Task: estimate the transition-state theory on HSE06-D3(BJ)//r2SCAN+rVV10 with a ωB97M-V cluster correction result for the etch step (*O)2Si(CH3)2 + HF(g) → (*O)2SiF(CH3) + CH4(g) (HF replacing CH3) on amorphous SiO2 with 4.1 Si-CH3 per nm² (at the Si that starts bonded to O at 1.64, O at 1.65, C at 1.84 and C at 1.85 Å, whose 1.84 Å bond breaks, 1.45 nm² cell) (remark: r2SCAN+rVV10 missed its lab check on barriers; may include the release of crowding strain; one patch of a glass that a learned potential made; one site of one small amorphous model).
Answer: log10 of the rate of passage through the TS in s⁻¹ per free site from the gas-phase reactant at 1 Torr and 25 °C -23.7, log10 of the rate of passage through the TS in s⁻¹ per free site from the gas-phase reactant at 1 Torr and 250 °C -12.5, log10 of the rate of passage through the TS in s⁻¹ per free site from the gas-phase reactant at 1 Torr and 600 °C -6.5, base-10 logarithm of the first-order rate constant in s⁻¹ for reaction of the adsorbed reactant at 25 °C -19.9, base-10 logarithm of the first-order rate constant in s⁻¹ for reaction of the adsorbed reactant at 250 °C -6.4 and base-10 logarithm of the first-order rate constant in s⁻¹ for reaction of the adsorbed reactant at 600 °C 0.7

Task: estimate the transition-state theory on HSE06-D3(BJ)//r2SCAN+rVV10 result for the etch step Cl2(g) → Cl (on its neighbour Si) + Cl (on the site's own Si), with the surface's Si-Si (the named bond) parted (the first reaction of Cl2 near the Si-Si dimer bond of (*Si)2(*SiH)SiH) on Si(100)-(2×1), with one H on each dimer atom (1.18 nm² cell) (remark: r2SCAN+rVV10 missed its lab check on barriers; another bond may react more easily).
Answer: lg(r/s⁻¹) per free surface site at 25 °C, starting from the gas at a pressure of 1 Torr -2.5, lg(r/s⁻¹) per free surface site at 250 °C, starting from the gas at a pressure of 1 Torr -0.1, lg(r/s⁻¹) per free surface site at 600 °C, starting from the gas at a pressure of 1 Torr 1.2, log10 of the first-order rate constant in s⁻¹ for reaction of the adsorbed reactant at 25 °C 3.6 and log10 of the first-order rate constant in s⁻¹ for reaction of the adsorbed reactant at 250 °C 7.3

Task: estimate the transition-state theory on rev-vdW-DF2//r2SCAN+rVV10 result for the reaction SiH3(g) + H* → SiH4(g) (abstraction by a radical) at a surface Ge atom next to Ge on H-covered Si(001)-2×1 (2.36 nm² cell) (remark: r2SCAN+rVV10 missed its lab check on barriers).
Answer: log rate (base 10, s⁻¹ per free site) with the gas at 1 Torr as the initial state, at 400 °C 4.0, log rate (base 10, s⁻¹ per free site) with the gas at 1 Torr as the initial state, at 600 °C 4.0, log rate (base 10, s⁻¹ per free site) with the gas at 1 Torr as the initial state, at 800 °C 4.1 and log rate (base 10, s⁻¹ per free site) with the gas at 1 Torr as the initial state, at 1000 °C 4.1

Q: What does transition-state theory on HSE06-D3(BJ)//r2SCAN+rVV10 with a ωB97M-V cluster correction give for the etch step (*Ge)2(*GeH)GeH + HCl(g) → (*Ge)(*GeH)GeHCl + *GeH (HCl breaking the Ge-Ge back bond) on Ge(100)-(2×1), with one H on each dimer atom (1.28 nm² cell) (remark: r2SCAN+rVV10 missed its lab check on barriers; a lower path may exist)?
A: The log10 of the rate of passage through the TS in s⁻¹ per free site from the gas-phase reactant at 1 Torr and 25 °C is -19.5, the log10 of the rate of passage through the TS in s⁻¹ per free site from the gas-phase reactant at 1 Torr and 250 °C is -9.8, the log10 of the rate of passage through the TS in s⁻¹ per free site from the gas-phase reactant at 1 Torr and 600 °C is -4.4, the base-10 logarithm of the first-order rate constant in s⁻¹ for reaction of the adsorbed reactant at 25 °C is -13.5 and the base-10 logarithm of the first-order rate constant in s⁻¹ for reaction of the adsorbed reactant at 250 °C is -2.5.

Task: estimate the transition-state theory on rev-vdW-DF2//r2SCAN+rVV10 result for the etch step (*N)2SiF2 + H2O(g) → (*N)SiF2(OH) + *NH (H2O breaking the Si-N back bond; once the site has reacted with 1 HF; the site also has a dative bond to *NH2) on β-Si3N4(0001) with OH and NH coverages of 6.0 and 6.0 nm⁻² (simulation cell of 1.50 nm²) (remark: r2SCAN+rVV10 missed its lab check on barriers; the surface is metastable, as it has a lower form).
Answer: log10 of the rate of passage through the TS in s⁻¹ per free site from the gas-phase reactant at 1 Torr and 250 °C -0.9, log10 of the rate of passage through the TS in s⁻¹ per free site from the gas-phase reactant at 1 Torr and 600 °C 0.1, base-10 logarithm of the first-order rate constant in s⁻¹ for reaction of the adsorbed reactant at 25 °C -3.9, base-10 logarithm of the first-order rate constant in s⁻¹ for reaction of the adsorbed reactant at 250 °C 2.9 and base-10 logarithm of the first-order rate constant in s⁻¹ for reaction of the adsorbed reactant at 600 °C 6.5

Q: What does transition-state theory on rev-vdW-DF2//r2SCAN+rVV10 give for the reaction SiH3CH3(g) → SiH2CH3* + H* (dissociative adsorption; SiH2CH3 goes to the C atom and H to the Si atom) at the two atoms of one dimer (bare Si and bare C) on clean Si(001)-2×1 (2.36 nm² cell) (remark: r2SCAN+rVV10 missed its lab check on barriers)?
A: The log rate (base 10, s⁻¹ per free site) with the gas at 1 Torr as the initial state, at 400 °C is 2.8, the log rate (base 10, s⁻¹ per free site) with the gas at 1 Torr as the initial state, at 600 °C is 2.6, the log rate (base 10, s⁻¹ per free site) with the gas at 1 Torr as the initial state, at 800 °C is 2.5, the log rate (base 10, s⁻¹ per free site) with the gas at 1 Torr as the initial state, at 1000 °C is 2.5, the log₁₀ of the first-order rate constant for reaction from the adsorbed state, in s⁻¹, at 400 °C is 10.9 and the log₁₀ of the first-order rate constant for reaction from the adsorbed state, in s⁻¹, at 600 °C is 11.1.

Task: estimate the transition-state theory on r2SCAN+rVV10 result for the etch step CH2F2(g) → CH2 (on 1 N) + 2 F (each on 1 Al) (CH2F2 breaking its C-F bond) on bare AlN(10-10) (0.93 nm² cell) (remark: not checked against measurements).
Answer: log10 of the rate of passage through the TS in s⁻¹ per free site from the gas-phase reactant at 1 Torr and 250 °C 2.3, log10 of the rate of passage through the TS in s⁻¹ per free site from the gas-phase reactant at 1 Torr and 600 °C 2.2, base-10 logarithm of the first-order rate constant in s⁻¹ for reaction of the adsorbed reactant at 25 °C -2.0, base-10 logarithm of the first-order rate constant in s⁻¹ for reaction of the adsorbed reactant at 250 °C 4.4 and base-10 logarithm of the first-order rate constant in s⁻¹ for reaction of the adsorbed reactant at 600 °C 7.8